{"compound": "Rh5Sc3B2", "space_group": "P4/mbm", "system": "r2SCAN structure", "method": "r²SCAN + SOC", "ballistic conductance per area (across the (001) plane) [×10¹⁵ S/m²]": 0.564, "ballistic conductance per area (across the (100) plane) [×10¹⁵ S/m²]": 0.274, "ballistic conductance per area (across the (110) plane) [×10¹⁵ S/m²]": 0.254, "ballistic conductance per area (across the (101) plane) [×10¹⁵ S/m²]": 0.554, "ballistic conductance per area (across the (111) plane) [×10¹⁵ S/m²]": 0.545}
{"compound": "single Ag atom on freestanding pristine monolayer 1T-HfS2", "system": "where it lands, in a periodic sheet of 48 atoms", "method": "HSE06+rVV10 on r²SCAN+rVV10 geometries", "remark": "the spin state depends on the k-mesh", "highest filled level relative to the vacuum (on the atom's side) [eV]": -4.71, "lowest empty level relative to the vacuum (on the atom's side) [eV]": -4.47}
{"compound": "asymmetric 48.9° grain boundary (1 -4 0)/(-10 -2 7) (Σ51) in fluorite AuAl2", "method": "r2SCAN", "radius of the largest interstitial hole, to the nearest nucleus [Å]": 2.75}
{"compound": "amorphous indium zinc oxide with an atomic In:Zn ratio of 5:1", "system": "O atom (bonded to 4 In at 2.17 to 2.29 Å), defect-free, quenched sample 2", "method": "LAK on r²SCAN geometries", "remark": "such values missed their lab check; a learned potential made the glass", "quadrupole coupling C_Q of ¹⁷O [MHz]": 2.56}